Crystal  Space group  Case  Theory  Remark  Result
LiLa2FeO6  R-3  Rh substituting for Fe, 1 in 4  r2SCAN  not the ground state  cell length a 5.485 Å; c-axis length 13.13 Å; average bond length at the dopant site (6 nearest neighbors) 1.939 Å; volume change per atom 1.727 %
triclinic W₂Mo₂STe₇  P1, no. 1  bismuth atom occupying a tellurium lattice site (site 6 of 7), 1 of 14 replaced  r²SCAN+rVV10  -  cell length a 3.494 Å; cell parameter along the b axis 6.066 Å; c-axis length 14.47 Å; average bond length at the dopant site (3 nearest neighbors) 2.863 Å; volume change per atom 0.087 %